[LAK on r2SCAN geometries] a-In–Ga–Zn–O with cation ratio In:Ga:Zn = 4:1:1, O atom (bonded to 4 In; 2.65 Å from the defect) at an O vacancy holding one H (charge -1; as H on metal; the missing O was bonded to 2 In and 1 Ga; nearest metals In at 1.7 Å, In at 1.8 Å, In at 2.1 Å, In at 3.0 Å and In at 3.6 Å) (remark: such values missed their lab check; a learned potential made the glass; it may ionize in a larger cell; metals trap two of the electrons, and in HSE06 such forms are almost never as stable as charge +1): ¹⁷O quadrupole coupling constant (C_Q) = 1.79 MHz
[r2SCAN-D4//ωB97X-D3(BJ)] electron-attachment-induced cleavage of vapor-phase S2F2 into neutral SSF and the atomic fluorine anion, parent molecule: disulfur difluoride (remark: not checked against measurements): thermochemical threshold at 0 K = -0.14 eV
[HSE06 ΔSCF on r2SCAN+rVV10 geometries] am-HfO2 with a surface OH concentration of 6.7 per nm², C atom (bonded to 2 H, C and I) of intact adsorbed EtI, coverage 0.84 × 10¹⁴ cm⁻² (remark: not checked against measurements; one small patch, and a learned potential made the glass): core-level C 1s binding-energy shift (relative to C bonded to 2 H, C and I in gaseous EtI) = -1.27 eV
[PBEsol on r2SCAN geometries] one excess Mo atom in hydrogenated a-SiN at 20 at.% H, charge state +3, E_F at midgap, averaged over the lowest-energy site of each cell (remark: not checked against measurements; the glass is a bond-switching model; the guest binds to a flaw of the glass in some cells): insertion energy relative to bulk Mo = 5.94 eV, solution energy with a gas-phase Mo atom as reference = -1.18 eV
[HSE06-D3(BJ)//r2SCAN+rVV10] non-crystalline AlOF, reaction Al* + F* + SiCl4(g) → AlCl* + SiFCl3(g) at a top Al atom (originally bonded to 4 F and 2 O), 1.39 nm² cell of a rebuilt version of the surface (remark: not checked against measurements; one site of one small amorphous model): reaction energy of ligand uptake = -0.32 eV
[HSE06 + one-dimensional multiphonon theory] beta-Ga2O3 (C2/m, #12), Te_O center, O site surrounded by 3 Ga atoms averaging 1.91 Å away, m_tot(q = +4) = 0 μB, m_tot(q = +3) = 1 μB (remark: the same atoms are lower as another defect; a lower electronic state was found; one charge is never the lowest (negative U); one vibration describes it poorly; from an extrapolated curve; such values missed their lab check badly, and real capture can be far faster): electron trapping cross-section at 300 K, direct multiphonon mechanism, trap charge +4 before capture = 7e-14 cm², electron trapping cross-section at 150 K, direct multiphonon mechanism, trap charge +4 before capture = 1.3e-13 cm², electron trapping cross-section at 450 K, direct multiphonon mechanism, trap charge +4 before capture = 4.9e-14 cm², electron trapping coefficient at 300 K via direct multiphonon emission, trap charge state +4 prior to capture = 1.6e-06 cm³/s, thermal activation energy of σ_n near 300 K, electron capture at q = +4 = -0.02 eV
[TASK on r2SCAN geometries] aluminum-doped P6₃mc ZnO with 2.08% substitution on the zinc sublattice (8.8×10²⁰ dopant atoms/cm³), neutral dopants in a periodic supercell, undoped r2SCAN lattice parameters, without SOC (remark: not checked against measurements): Fermi velocity relative to that of the undoped band, corrected for supercell zone folding = 1, Bloch character of the unfolded band at the Fermi energy = 99 %, contribution of aluminum orbitals to the band on the Fermi surface (FS) = 0.4 %, projected weight of the undoped band on the atom to be replaced, at the Fermi surface = 1.0 %
[DD-PBE0 on HSE06 geometries] alpha-quartz O2Si (P3_221, #154), v_Si–As_Si pair, charge 0, spin 1/2, about C1 symmetry, nucleus: O with 2 Si at 1.67 Å, part of the defect, 2.88 Å from the atom with the most spin: Fermi contact hyperfine coupling a_iso of ¹⁷O = 0.62 MHz, uniaxial hyperfine constant b of the oxygen-17 nucleus (A∥ = a + 2b) = -0.33 MHz, eQV_zz/h at the ¹⁷O nucleus = -8.04 MHz, net spin within the atom's Voronoi cell = -0.001 electrons